Calculated properties

CuPN2 (I-42d), Co substituting for P, 1 in 8
functional: PBEsol+DMFT
largest long-lived d-shell local moment in the paramagnetic state: 1.109 μB
largest instantaneous d-electron local moment: 1.766 μB

trigonal CoIr (10-11) surface (#164), t_film = 8.8 Å
functional: PBEsol+DMFT
largest long-lived d-shell local moment in the paramagnetic state: 1.659 μB
largest instantaneous d-electron local moment: 1.900 μB
quasiparticle mass renormalisation: 2.870

chalcostibite CuSbS2 (Pnma), Ru substituting for Sb, 1 in 8
functional: PBEsol+DMFT
largest long-lived d-shell local moment in the paramagnetic state: 0.237 μB
largest instantaneous d-electron local moment: 1.338 μB

HfGa2-type Al2Ti, substitutional Mn impurity at the Al site (MnAl) (next to 6 Al and 6 Ti), dopant: Mn, 6.25%
functional: PBEsol+DMFT
largest long-lived d-shell local moment in the paramagnetic state: 2.265 μB
largest instantaneous d-electron local moment: 2.832 μB

NiAs-type CoSb (11-20) surface, t_film = 7.6 Å
functional: PBEsol+DMFT
largest long-lived d-shell local moment in the paramagnetic state: 0.490 μB
largest instantaneous d-electron local moment: 1.444 μB
quasiparticle mass renormalisation: 1.567

CaCo2Si2, (100) film, about 10 Å thick, with Zn for the outermost Co
functional: PBEsol+DMFT
largest long-lived d-shell local moment in the paramagnetic state: 0.179 μB
largest instantaneous d-electron local moment: 1.353 μB
quasiparticle mass renormalisation: 1.216

tetragonal Ni2CoSb (#123)
functional: PBEsol+DMFT
largest long-lived d-shell local moment in the paramagnetic state: 0.316 μB
largest instantaneous d-electron local moment: 1.431 μB

tetragonal Co5RhTi2 (#139)
functional: PBEsol+DMFT
largest long-lived d-shell local moment in the paramagnetic state: 0.398 μB
largest instantaneous d-electron local moment: 1.603 μB

CrHfAs2 (P-3m1), Mo substituting for Hf, 1 in 8
functional: PBEsol+DMFT
largest long-lived d-shell local moment in the paramagnetic state: 3.208 μB
largest instantaneous d-electron local moment: 3.474 μB

tetragonal W2VSi6 (110) surface (#139), t_film = 4.5 Å
functional: PBEsol+DMFT
largest long-lived d-shell local moment in the paramagnetic state: 0.778 μB
largest instantaneous d-electron local moment: 2.038 μB
quasiparticle mass renormalisation: 1.261

kesterite ZnCu2GeS4, substitutional Ni impurity at the Ge site (NiGe), substitution level 1/5
functional: PBEsol+DMFT
largest long-lived d-shell local moment in the paramagnetic state: 0.369 μB
largest instantaneous d-electron local moment: 1.018 μB

NbPt5Pd2 (I4/mmm)
functional: PBEsol+DMFT
largest long-lived d-shell local moment in the paramagnetic state: 0.062 μB
largest instantaneous d-electron local moment: 1.692 μB

tetragonal Ga4PdNiCo4Ir2Mn4 (#121)
functional: PBEsol+DMFT
largest long-lived d-shell local moment in the paramagnetic state: 3.590 μB
largest instantaneous d-electron local moment: 3.745 μB

tetragonal CrTiHf2N4 (#119), substitutional W impurity at the Cr site (WCr), substitution level 1/4
functional: PBEsol+DMFT
largest long-lived d-shell local moment in the paramagnetic state: 2.864 μB
largest instantaneous d-electron local moment: 3.121 μB

TiZrMg2, (110) slab, approximately 8 Å thick, with Zn on the outermost Mg sites
functional: PBEsol+DMFT
largest long-lived d-shell local moment in the paramagnetic state: 0.510 μB
largest instantaneous d-electron local moment: 1.789 μB
quasiparticle mass renormalisation: 1.174

orthorhombic MnGdCsSe3 (#63)
functional: PBEsol+DMFT
remark: not the ground state
largest long-lived d-shell local moment in the paramagnetic state: 4.688 μB
largest instantaneous d-electron local moment: 4.722 μB

monoclinic Ni2LaMgAs2 (#12), substitutional In impurity at the Mg site (InMg), substitution level 1/4
functional: PBEsol+DMFT
largest long-lived d-shell local moment in the paramagnetic state: 0.070 μB
largest instantaneous d-electron local moment: 0.942 μB

trigonal Cr3TiC2Si2 (#156), substitutional Ge impurity at the C site (GeC) (next to 3 Cr and 3 Ti), substitution level 1/8
functional: PBEsol+DMFT
largest long-lived d-shell local moment in the paramagnetic state: 0.527 μB
largest instantaneous d-electron local moment: 1.983 μB

orthorhombic Os5CrV6 (#71)
functional: PBEsol+DMFT
largest long-lived d-shell local moment in the paramagnetic state: 0.228 μB
largest instantaneous d-electron local moment: 1.889 μB
quasiparticle mass renormalisation: 1.221

IrCoZn (I4mm)
functional: PBEsol+DMFT
largest long-lived d-shell local moment in the paramagnetic state: 0.483 μB
largest instantaneous d-electron local moment: 1.500 μB

monoclinic NiPtFe (001) surface (#5), t_film = 10.6 Å
functional: PBEsol+DMFT
largest long-lived d-shell local moment in the paramagnetic state: 2.845 μB
largest instantaneous d-electron local moment: 2.983 μB

tetragonal Al8Cr (#139), neutral Al vacancy (VAl) (next to 10 Al and 2 Cr), 27-atom simulation cell
functional: PBEsol+DMFT
largest long-lived d-shell local moment in the paramagnetic state: 2.819 μB
largest instantaneous d-electron local moment: 3.237 μB

hexagonal NiCsBr3 (#194)
functional: PBEsol+DMFT
largest long-lived d-shell local moment in the paramagnetic state: 1.880 μB
largest instantaneous d-electron local moment: 1.913 μB

rhombohedral Ni2BaAs2O8 (#148)
functional: PBEsol+DMFT
largest long-lived d-shell local moment in the paramagnetic state: 1.871 μB
largest instantaneous d-electron local moment: 1.906 μB